Q: What does r2SCAN+rVV10 give for the reaction AsH2C(CH3)3(g) + Cl* → AsHC(CH3)3* + HCl(g) (exchange with a surface group; the molecule's H atom bonds to the surface group's Cl atom, and the rest of the molecule stays on the surface) at a surface Ga atom on otherwise clean GaAs(111)A-2×2 (co-adsorbed H on an adjacent As, slab supercell with 1.66 nm² surface area per side)?
A: The H-Cl distance at the transition state (a bond that the reaction forms) is 1.33 Å, the As-H distance at the transition state (a bond that the reaction breaks) is 2.37 Å, the Ga-Cl distance at the transition state (a bond that the reaction breaks) is 3.51 Å and the lower bound on the transition state's imaginary frequency is 21 cm-1.